* Hf1 Pt1 Se6 Ti1 (space group P312): optB88-vdW (remark: doubtful) m_e* 1.28 m_0
* Ge1 In1 O3 (space group P-31m): rVV10 m_e* 0.21 m_0